VMnAgSe$_{4}$ (#74) was studied in r2SCAN+U, where its shear modulus equals 15 GPa and its Young's modulus equals 42 GPa. VBaO$_{3}$ (#221) was studied in r2SCAN, where its shear modulus equals 109 GPa and its Young's modulus equals 274 GPa. Within r2SCAN, WInAc$_{2}$O$_{3}$N$_{3}$ (#146) is found to have a shear modulus of 71 GPa and a Young's modulus of 185 GPa. Within r2SCAN, NbZrN$_{3}$ (#161) is found to have a shear modulus of 42 GPa and a Young's modulus of 120 GPa. Within r2SCAN+rVV10, MgTe (F-43m) is found to have a shear modulus of 13 GPa and a Young's modulus of 36 GPa. Within r2SCAN+rVV10, AgAuBr3 (C2/m) is found to have a shear modulus of 4 GPa and a Young's modulus of 12 GPa. Be$_{12}$Nb (#63) was studied in r2SCAN, where its shear modulus equals 148 GPa and its Young's modulus equals 327 GPa. In experiments on Be12Nb (tetragonal, I4/mmm), the Young's modulus is 220 GPa (polycrystal). In experiments on Be12Nb (D2b, I4/mmm), the shear modulus is 85.8 GPa (highly anisotropic compound). Within r2SCAN+U, Cu$_{2}$La$_{2}$O$_{5}$ (#9) is found to have a shear modulus of 51 GPa and a Young's modulus of 137 GPa. Sn$_{2}$CdBeAs$_{4}$ (#121) was studied in r2SCAN+rVV10, where its shear modulus equals 35 GPa and its Young's modulus equals 89 GPa. AlVCo$_{2}$ (#225) was studied in r2SCAN, where its shear modulus equals 122 GPa and its Young's modulus equals 306 GPa. Within PBEsol, FeB$_{3}$ (#11) is found to have a shear modulus of 218 GPa and a Young's modulus of 526 GPa. WBaO$_{3}$ (#221) was studied in r2SCAN, where its shear modulus equals 95.1 GPa and its Young's modulus equals 246 GPa.